r2SCAN+rVV10 predicts that C4H10I3NZr (P-1) has an elastic stiffness constant C11 of 21.0 GPa, an elastic stiffness constant C12 of 3.1 GPa, an elastic stiffness constant C13 of 7.3 GPa, an elastic stiffness constant C22 of 11.5 GPa, an elastic stiffness constant C23 of 3.2 GPa and an elastic stiffness constant C33 of 23.5 GPa. r²SCAN predicts that Ir2Ta3V3 (R32) has an elastic stiffness constant C11 of 422 GPa, an elastic stiffness constant C12 of 163 GPa, an elastic stiffness constant C13 of 183 GPa, an elastic stiffness constant C33 of 396 GPa, an elastic stiffness constant C44 of 153 GPa and an elastic stiffness constant C14 of 34.3 GPa. r²SCAN predicts that CaS7Y4 (Cm) has an elastic stiffness constant C46 of -3.5 GPa. r²SCAN gives Ni2ZrGe (P63/mmc) an elastic stiffness constant C11 of 304 GPa, an elastic stiffness constant C12 of 140 GPa, an elastic stiffness constant C13 of 107 GPa, an elastic stiffness constant C33 of 275 GPa and an elastic stiffness constant C44 of 85.2 GPa. r²SCAN predicts that Ba4Bi3F17 (P1) has an elastic stiffness constant C24 of 6.4 GPa, an elastic stiffness constant C25 of 3.4 GPa, an elastic stiffness constant C26 of -4.7 GPa, an elastic stiffness constant C34 of -7.3 GPa, an elastic stiffness constant C35 of 0.8 GPa and an elastic stiffness constant C36 of 0.5 GPa. r²SCAN predicts that Cu6GaZn2 (C2/m) has an elastic stiffness constant C11 of 210 GPa, an elastic stiffness constant C12 of 125 GPa, an elastic stiffness constant C13 of 92.0 GPa, an elastic stiffness constant C22 of 177 GPa, an elastic stiffness constant C23 of 119 GPa and an elastic stiffness constant C33 of 211 GPa. r²SCAN predicts that RuSn2Sr (P21/m) has an elastic stiffness constant C11 of 124 GPa, an elastic stiffness constant C12 of 42.3 GPa, an elastic stiffness constant C13 of 52.7 GPa, an elastic stiffness constant C22 of 113 GPa, an elastic stiffness constant C23 of 58.8 GPa and an elastic stiffness constant C33 of 103 GPa. r2SCAN+rVV10 predicts that C8H12Br2O (P-1) has an elastic stiffness constant C24 of 1.1 GPa, an elastic stiffness constant C25 of -0.6 GPa, an elastic stiffness constant C26 of 0.7 GPa, an elastic stiffness constant C34 of 0.2 GPa, an elastic stiffness constant C35 of -1.3 GPa and an elastic stiffness constant C36 of 0.9 GPa.